Calculations on VRuPtAu (Pmmm, No. 47) with GGA-PBEsol yield a magnetic moment per atom of 0.12 μB per atom. With MN12-SX, we obtain for KLiBe2Bi2 (P-3m1) a calculated energy gap of 0.92 eV. With AM05, we obtain for CsRbInGaO₄ (I4̄, No. 82) an orientationally averaged electronic relative permittivity ε_r,∞ of 3.546, a n_avg (long-wavelength limit, mean over directions) of 1.883 and a n_e − n_o of -0.028. With r2SCAN+D3(BJ), we obtain for PtH2Br2 (Cmmm) an E_f of -0.03 eV/atom. Calculations on Fr₂Ga₂As₂O (C2/m, No. 12) with r²SCAN yield a conduction-band effective mass of 0.28 m_0. With GGA-PBEsol, we obtain for Pt5PdGe2Si (Amm2) a calculated energy gap of 0.00 eV. With GGA-PBEsol, we obtain for LiTiCu₄ (F4̄3m, No. 216) a Poisson's ratio (Hill) of 0.305, a longitudinal acoustic velocity (polycrystalline average) of 5.459 km s⁻¹, a S-wave velocity of the polycrystalline material of 2.890 km s⁻¹ and a Debye characteristic temperature from elastic data of 410.6 K. Calculations on In₄Al₂PAs₅ (P3m1, No. 156) with revTPSS yield a calculated energy gap of 0.44 eV. With HSE06+D3, we obtain for tin tetrahydride (SnH₄) (I4̄3m, No. 217) a calculated smallest direct gap of 7.102 eV. With r²SCAN, we obtain for MgZnSi (F4̄3m, No. 216) (fixed MgZnGa cell) a mean density of states in a window of roughly ±0.2 eV centred on E_F of 0.150 states/eV per atom, a Fermi velocity averaged over the Fermi surface of 7.492 10⁵ m/s, an intraband plasma frequency ω_p (isotropic average) of 3.373 eV and an orientation-averaged ρλ product of 33.11 10⁻¹⁶ Ω m². With optB88-vdW, we obtain for CdP2 (I4122) (remark: doubtful: it includes the strain energy of another functional's geometry) an E_f of -0.11 eV/atom. Calculations on TaPd₆In (P4/mmm, No. 123) with HSE yield a mean density of states in a window of roughly ±0.2 eV centred on E_F of 0.113 states/eV per atom. With GGA-PBEsol, we obtain for In₄P₃N (P4̄3m, No. 215) a mean density of states in a window of roughly ±0.4 eV centred on E_F of 0.140 states/eV per atom, a highest Gamma-point phonon wavenumber of the calculated cell of 428.5 cm⁻¹ and a ΔE_mix vs. F4̄3m InP and F4̄3m InN of 95.88 meV/atom. With HSE, we obtain for Ca₃CuSn₂ (P4/mmm, No. 123) a calculated energy gap of 0.00 eV. Calculations on tantalum phosphide (TaP) (Pnma, No. 62) with r²SCAN yield a lowest optical phonon frequency at Γ (imaginary shown as negative) of 94.55 cm⁻¹. Calculations on Ca₂AgAu (Fm3̄m, No. 225) with GGA-PBEsol yield a compression modulus of 50 GPa. Calculations on Mg₂CdZnO₄ (P4̄m2, No. 115) with HSE yield a calculated smallest direct gap of 2.912 eV. With HSE, we obtain for Be2Si2PAs3 (C2) a calculated energy gap of 1.58 eV. Calculations on TaTiN₂ (Pmma, No. 51) (fixed TaMoN₂ cell) with GGA-PBEsol yield a ⟨d_NN⟩ of 2.181 Å and a ⟨d_NN⟩ (Ti site, 6-fold coordination) of 2.184 Å. Calculations on Mg₂AuN (R3m, No. 160) with r2SCAN+rVV10 yield a mean density of states in a window of roughly ±0.2 eV centred on E_F of 0.147 states/eV per atom. Calculations on Y₂IrSi₂ (P4/mbm, No. 127) with PET-OMAD-S (machine-learned potential) yield an E_f of -1.02 eV/atom. Calculations on Na₂PbCl₄ (Cmmm, No. 65) with WC yield a calculated smallest direct gap of 3.754 eV. With r2SCAN+D3(BJ), we obtain for Y₂ZrN₂ (R3̄m, No. 166) an average volume per atom of 16.8 A^3/atom. Calculations on KSrAs (F4̄3m, No. 216) (fixed KSrP cell) with QSGW yield a calculated energy gap of 2.45 eV. With r²SCAN, we obtain for Sr₄NiPtCu₂P₄ (Imm2, No. 44) (+1% (001) biaxial strain) an E_strain of 1.873 meV/atom and an average of the two in-plane principal stresses (tension taken as positive) of 1.528 GPa. With GGA-PBEsol, we obtain for KNaIn2I4 (P2/m) an orientationally averaged electronic relative permittivity ε_r,∞ of 4.720 and a n_avg (long-wavelength limit, mean over directions) of 2.172. Calculations on MgS2O6 (R3) with HSE06+D3(BJ) yield a conduction-band effective mass of 0.75 m_0. With HISS+SOC, we obtain for CsScGeBr₆ (P312, No. 149) a calculated smallest direct gap of 4.295 eV. With OFR2, we obtain for Sc₂Te₂Se (Cc, No. 9) (remark: doubtful) a conduction-band effective mass of 0.82 m_0. Calculations on CaPdTe (F4̄3m, No. 216) with GGA-PBEsol yield a longitudinal acoustic velocity (polycrystalline average) of 4.234 km s⁻¹, a S-wave velocity of the polycrystalline material of 2.269 km s⁻¹ and a Debye characteristic temperature from elastic data of 262.6 K. With MACE-MPA-0 (machine-learned potential), we obtain for Cu₅Ag₃ (Amm2, No. 38) an arithmetic mean of the Voigt and Reuss shear moduli of 29.20 GPa, a Young's modulus E in the Hill approximation of 80.38 GPa, a Poisson's ratio (Hill) of 0.377, a longitudinal acoustic velocity (polycrystalline average) of 3.991 km s⁻¹, a S-wave velocity of the polycrystalline material of 1.776 km s⁻¹ and a Debye characteristic temperature from elastic data of 245.4 K. Calculations on strontium metavanadate (SrV₂O₆) (C2/m, No. 12) (under 2 GPa) with r²SCAN yield a static dielectric constant κ of 22.7.